NaMnVO4 (P-3) by r2SCAN+U -> largest atomic magnetic moment 3.99 μB, net magnetization 0.00 T, energy advantage of parallel spin alignment over the best alternative arrangement -9.5 meV per magnetic atom
platinum digermanide (PtGe₂) (Fm3̄m, no. 225) by r2SCAN -> total magnetic moment per atom 0.00 μB per atom
PtGeS (Pca2₁, no. 29) by r2SCAN -> total magnetic moment per atom 0.00 μB per atom
Co4F15 (P1) by r2SCAN+U -> ρ 3.92 g cm⁻³, formation energy ΔEcp relative to the most competing phases 58 meV atom⁻¹
RbBaCu₂Te₄ (P4mm, no. 99) by r2SCAN -> atomic volume 30.5 Å3/atom
SrCaCu (P6̄2m, no. 189) by r2SCAN -> atomic volume 31.5 Å3/atom
silicon dicarbodiimide (Si(CN₂)₂) (Pn3̄m, no. 224) by PBE -> total magnetic moment per atom 0.00 μB per atom
Ta₃Ir₁₅B₂ (Cm, no. 8) by PBE -> atomic volume 14.2 Å3/atom